Task: estimate the r2SCAN result for MgRh3Ir2 (space group C2/m).
Answer: states at the Fermi level per eV per atom of its element (Rh 4d) 1.01 and states at the Fermi level per eV per atom of its element (Ir 5d) 1.09

Task: estimate the HSE06 result for RbVSbI6 (space group P312).
Answer: sizes of the largest moments within atomic spheres (V) 2.69 μB

Task: estimate the r2SCAN result for TiIrPtZn (space group I-4m2).
Answer: bulk modulus 230 GPa

Q: What does r2SCAN+U shifted to the HSE06 gap give for MnIn2SnO6 (space group R3)?
A: The refractive index at long wavelengths is 2.01, the electronic permittivity is 4.03, the refractive index at 589 nm is 2.07, the birefringence at long wavelengths is 0.044, the birefringence at 589 nm is 0.045 and the onset of direct absorption at 1 per μm is 2.93 eV.

As measured, As2SeS2 (amorphous) has an optical gap of 1.79 eV (298 K, photon energy where absorption coefficient is about 8 cm-1, optical transmission).
Q: What does HSE06 give for As2SeS2 (space group R-3m)?
A: The calculated least direct gap is 1.32 eV and the calculated band gap with spin-orbit coupling is 1.14 eV.

Q: What does r2SCAN give for La2Cu3Au2 (space group C2/m)?
A: The nearest neighbours (Cu–Cu) is 2.37 Å, the nearest neighbours (Cu–Au) is 2.65 Å and the nearest neighbours (La–Au) is 3.09 Å.

Task: estimate the r2SCAN+U result for NaLiMnO3 (space group C2/m).
Answer: electron mass (along b) 1.6 m_e, electron mass (at 10° from the normal to the ab plane) 1.7 m_e and electron mass (at 10° from a) 3.1 m_e

Task: estimate the r2SCAN result for Y3Mg3AuZn2 (space group P-62m).
Answer: states at Fermi level with spin-orbit coupling 0.82 per eV per atom